DFT results

A surface Cu atom (bonded to 9 Cu, and to N of the adsorbate; 0.1 Å above the adsorbate-free surface's top heavy atom; one of 2 alike) beside the adsorbed product of the step NH2* → NH* + H* (earlier: NH2 is adsorbed alone) on Cu(111) (clean surface) (surface coverage 1.14 nm⁻²) was studied in r²SCAN+rVV10 (remark: the product may have lower forms), where its Cu-Cu bond length (min) equals 2.46 Å, its longest Cu–Cu bond equals 2.69 Å and its Cu–N bond length to the adsorbate equals 1.87 Å.